Task: estimate the a model fitted to full electron-phonon transport (PBEsol, on bands fitted to HSE06's, with spin-orbit coupling) result for InSiTe$_3$ [P-31m] (carriers: electrons).
Answer: peak directionally averaged thermoelectric power factor for electrons, predicted by a model fit to full matrix elements 18 μW/(cm K²)